Formula; Functional; Remark; log10 of the pseudo-first-order rate constant in s⁻¹ at 100 Pa of co-reactant and 200 °C; log10 of the pseudo-first-order rate constant in s⁻¹ at 100 Pa of co-reactant and 300 °C; log10 of the pseudo-first-order rate constant in s⁻¹ at 100 Pa of co-reactant and 400 °C
gas-phase reaction WOF4 + SiH4 → W(O)HF3 + SiH3F; transition-state theory on CCSD(T)//PBE0-D3(BJ); not checked against measurements; -8.0; -6.1; -4.7
gas-phase reaction ScBr3 + H2O → ScBr2(OH) + HBr; transition-state theory on ωB97M(2)//PBE0-D3(BJ); "not checked against measurements; the saddle lies below the separated products; the reactants first form a complex; the barrier from the reactants' complex may be much higher"; 4.8; 5.3; 5.6